Computed values

We ran PBEsol+D3(BJ) on a Si dopant on a Ga site in NaGaTe2 (space group I-42d) (1 in every 8 substituted) (remark: doubtful: the moment doesn't fit the electron count, so bands are partly filled on this k-mesh) and found that its total spin moment per cell is 0.519 Bohr magnetons and its maximum atom-resolved spin moment is 0.102 Bohr magnetons.
When substitutional chromium on the zinc site in wurtzite ZnO (1 in 24) is calculated with PBEsol+U, the total spin moment per cell is 3.926 Bohr magnetons and the maximum atom-resolved spin moment is 3.518 Bohr magnetons.
When substitutional potassium on the rubidium site in rubidium manganese selenide (Rb$_2$MnSe$_2$) (space group Ibam, orthorhombic) (1 in 12) is calculated with DFT-PBEsol (remark: not the ground state), the total spin moment per cell is 30 Bohr magnetons and the maximum atom-resolved spin moment is 4.233 Bohr magnetons.
When a neutral phosphorus vacancy (site 5 of 5) in Ga$_5$AlNP$_5$ (space group Pm, monoclinic) (24-atom cell) is calculated with DFT-PBEsol (remark: doubtful), the total spin moment per cell is 0.237 Bohr magnetons and the maximum atom-resolved spin moment is 0.022 Bohr magnetons.
When substitutional manganese on the copper site in AgCuHgSnS$_4$ (space group I$\bar{4}$, tetragonal) (1 in 8) is calculated with HSE06+SOC, the total spin moment per cell is 5.998 Bohr magnetons, the maximum atom-resolved spin moment is 4.433 Bohr magnetons and the largest magnitude of the atomic orbital moment μ$_L$ is 0.000 Bohr magnetons.
We ran TASK on a neutral Ba vacancy (3-fold site) in Ba2Mg2Sb2O (space group P63/mmc) (42-atom cell) (remark: doubtful: the moment doesn't fit the electron count, so bands are partly filled on this k-mesh) and found that its total spin moment per cell is 0.903 Bohr magnetons and its maximum atom-resolved spin moment is 0.049 Bohr magnetons.
When a neutral chlorine vacancy in a sheet of palladium chloride (PdCl$_2$) (36-atom cell) is calculated with DFT-PBEsol, the total spin moment per cell is 1 Bohr magnetons and the maximum atom-resolved spin moment is 0.467 Bohr magnetons.
When substitutional gallium on the magnesium site in wurtz-stannite MgCu$_2$SiS$_4$ (1 in 4) is calculated with r²SCAN+D4, the total spin moment per cell is 1 Bohr magnetons and the maximum atom-resolved spin moment is 0.246 Bohr magnetons.
When substitutional gold on the aluminum site in aluminum antimonide (AlSb) (space group F$\bar{4}$3m, cubic) (1 in 27) is calculated with DFT-PBEsol (remark: doubtful: the moment doesn't fit the electron count, so bands are partly filled on this k-mesh), the total spin moment per cell is 0.748 Bohr magnetons and the maximum atom-resolved spin moment is 0.078 Bohr magnetons.
When a neutral Mg vacancy in Mg2GeSe4 (space group I-42m) (35-atom cell) is calculated with mBJ, the total spin moment per cell is 2 Bohr magnetons and the maximum atom-resolved spin moment is 0.304 Bohr magnetons.
We ran DFT-HSE06 on a neutral actinium vacancy in a sheet of actinium platinum iodide (AcPtI) (24-atom cell) (remark: doubtful) and found that its total spin moment per cell is 0.000 Bohr magnetons and its maximum atom-resolved spin moment is 0.000 Bohr magnetons.
We ran DFT-r2SCAN on P substituting for Fe in LiLa2FeO6 (space group R-3) (1 in 4) (remark: not the ground state) and found that its total spin moment per cell is 9 Bohr magnetons and its maximum atom-resolved spin moment is 2.454 Bohr magnetons.
We ran r²SCAN+D3(BJ) on substitutional potassium on the vanadium site in tetragonal LaVO$_4$ (1 in 6) and found that its total spin moment per cell is 4 Bohr magnetons and its maximum atom-resolved spin moment is 0.844 Bohr magnetons.
We ran DFT-r2SCAN on substitutional ruthenium on the zirconium site in monoclinic ZrO$_2$ (space group P2$_1$/c, monoclinic) (12.5% Ru) and found that its total spin moment per cell is 2 Bohr magnetons and its maximum atom-resolved spin moment is 1.249 Bohr magnetons.
When substitutional lead on the sodium site (site 2 of 2) in ordered Na$_{0.75}$Li$_{0.25}$I (space group Cmmm, orthorhombic) (1 in 12) is calculated with vdW-DF2, the total spin moment per cell is 0.999 Bohr magnetons and the maximum atom-resolved spin moment is 0.302 Bohr magnetons.
When substitutional cadmium on the aluminum site in cesium lithium aluminum chloride (Cs$_2$LiAlCl$_6$) (space group Fm$\bar{3}$m, cubic) (1 in 4) is calculated with DFT-r2SCAN (remark: doubtful: the moment doesn't fit the electron count, so bands are partly filled on this k-mesh), the total spin moment per cell is 0.561 Bohr magnetons and the maximum atom-resolved spin moment is 0.039 Bohr magnetons.
When substitutional sulfur on the chlorine site (site 2 of 3) in yttrium bismuth chloride (YBiCl$_6$) (space group C2, monoclinic) (1 in 24) is calculated with rVV10, the total spin moment per cell is 1 Bohr magnetons and the maximum atom-resolved spin moment is 0.706 Bohr magnetons.
We ran DFT (LDA) on substitutional iron on the selenium site (site 2 of 2) in β-SeO$_2$ (1 in 8) and found that its total spin moment per cell is 4 Bohr magnetons and its maximum atom-resolved spin moment is 2.884 Bohr magnetons.
We ran DFT-r2SCAN on substitutional scandium on the lanthanum site in lanthanum nickel oxide (La$_2$NiO$_4$) (space group Cmce, orthorhombic) (25% Sc) and found that its total spin moment per cell is 4 Bohr magnetons and its maximum atom-resolved spin moment is 1.657 Bohr magnetons.
When substitutional sodium on the aluminum site in magnesium aluminum oxide (MgAl$_2$O$_4$) (space group Cmcm, orthorhombic) (1 in 12) is calculated with DFT-PBEsol, the total spin moment per cell is 1.972 Bohr magnetons and the maximum atom-resolved spin moment is 0.274 Bohr magnetons.
We ran DFT-PBEsol on substitutional lithium on the germanium site in GeS$_2$ (space group I$\bar{4}$2d, tetragonal) (1 in 10) and found that its total spin moment per cell is 3 Bohr magnetons and its maximum atom-resolved spin moment is 0.271 Bohr magnetons.
When substitutional nickel on the silicon site (site 4 of 6) in Ru$_5$Co$_3$Ge$_2$Si$_6$ (space group P4mm, tetragonal) (16.7% Ni) is calculated with AM05 (remark: doubtful), the total spin moment per cell is 1.026 Bohr magnetons.
When substitutional copper on the iron site in Fe-Ga compound FeGa$_3$ (space group P4$_2$/mnm, tetragonal) (1 in 8) is calculated with DFT-PBEsol (remark: doubtful: the moment doesn't fit the electron count, so bands are partly filled on this k-mesh), the total spin moment per cell is 0.572 Bohr magnetons and the maximum atom-resolved spin moment is 0.163 Bohr magnetons.
We ran DFT-r2SCAN on a neutral barium vacancy in BaNpP$_2$O$_8$ (space group C2/c, monoclinic) (48-atom cell) and found that its total spin moment per cell is 10 Bohr magnetons and its maximum atom-resolved spin moment is 2.701 Bohr magnetons.
When substitutional cobalt on the niobium site in tetragonal KNbO$_3$ (25% Co) is calculated with PBEsol+SOC, the total spin moment per cell is 2 Bohr magnetons, the maximum atom-resolved spin moment is 1.042 Bohr magnetons and the largest magnitude of the atomic orbital moment μ$_L$ is 0.100 Bohr magnetons.
When a neutral nickel vacancy in strontium nickel vanadium oxide (SrNi$_2$V$_2$O$_8$) (space group R$\bar{3}$, rhombohedral) (52-atom cell) is calculated with DFT-PBEsol, the total spin moment per cell is 0.000 Bohr magnetons and the maximum atom-resolved spin moment is 1.345 Bohr magnetons.
When substitutional zirconium on the barium site in rock-salt BaO (space group Fm$\bar{3}$m, cubic) (1 in 16) is calculated with DFT (LDA) (remark: doubtful), the total spin moment per cell is 0.008 Bohr magnetons.
When substitutional bismuth on the lead site in potassium lead oxide (K$_2$PbO$_3$) (space group Cmc2$_1$, orthorhombic) (1 in 6) is calculated with vdW-DF-cx (remark: doubtful: the moment doesn't fit the electron count, so bands are partly filled on this k-mesh), the total spin moment per cell is 0.890 Bohr magnetons and the maximum atom-resolved spin moment is 0.162 Bohr magnetons.
We ran r²SCAN+rVV10 on substitutional hafnium on the vanadium site in ZrVO$_4$F (space group C2/m, monoclinic) (1 in 4) and found that its total spin moment per cell is 1 Bohr magnetons and its maximum atom-resolved spin moment is 0.410 Bohr magnetons.
We ran DFT (LDA) on a neutral hydrogen vacancy (site 2 of 3) in LiH$_3$NI (space group P2$_1$, monoclinic) (48-atom cell) and found that its total spin moment per cell is 0.999 Bohr magnetons and its maximum atom-resolved spin moment is 0.551 Bohr magnetons.
We ran DFT-HSE06 on substitutional carbon on the nitrogen site in calcium cobalt nickel nitride (Ca$_2$CoNiN$_2$) (space group P4$_2$/mnm, tetragonal) (1 in 8) (remark: doubtful) and found that its total spin moment per cell is 3 Bohr magnetons and its maximum atom-resolved spin moment is 1.728 Bohr magnetons.
We ran DFT-PBEsol on Cu substituting for Fe in FeF2 (space group Pa-3) (1 in 16) and found that its total spin moment per cell is 61 Bohr magnetons and its maximum atom-resolved spin moment is 3.563 Bohr magnetons.